Formula & Space group & Theory & Result \\
\hline
monoclinic Sb$_{2}$BiPTe$_{2}$Se$_{4}$ & Cm & r2SCAN+D3(BJ) & average distance between Bi and its 5 nearest neighbours 2.925 Å; average distance between P and its 5 nearest neighbours 2.851 Å \\
hexagonal RuB & P6$_{3}$/mmc & PET-OMAD-S (machine-learned potential) & Θ$_{D}$ (elastic) 682.8 K \\